Task: estimate the DFT (PBEsol) result for monoclinic (P21/c) ZrO2 with Y on 6.25% and Sc on 6.25% of cation sites and compensating vacancies on 3.12% of O sites (zero stress, one Zr28Y2Sc2O62 special quasirandom structure (SQS)) (remark: not checked against measurements).
Answer: short lattice constant of the pseudocubic cell 5.165 Å, length of the middle pseudocubic axis 5.199 Å and length of the longest pseudocubic cell edge 5.310 Å